orthorhombic ScNb2In3 in Cmmm / PBEsol / energy of formation -0.14 eV per atom
monoclinic Ba4PtNi in C2/m / PET-OMat-S (machine-learned potential) / energy of formation -0.28 eV per atom
orthorhombic GaIn5As3Sb3 in Pmm2 / PBEsol / energy of formation -0.13 eV per atom
Co2NiSn in P4/mmm / HSE06 (remark: doubtful: it relaxed to a cell whose proportions differ from the given one's by over 8%) / energy of formation -0.13 eV per atom
TaTi2O6 in P-31c / MACE-MPA-0 (machine-learned potential) / energy of formation -3.03 eV per atom
trigonal LaPtSbO6 in P-31c / r²SCAN / energy of formation -2.02 eV per atom
trigonal LaCu3Sb2 in P-3m1 / PET-OMat-S (machine-learned potential) / energy of formation -0.36 eV per atom
tetragonal Sc4AsSe3 in I4/mmm / SevenNet-0 (machine-learned potential) / energy of formation -1.60 eV per atom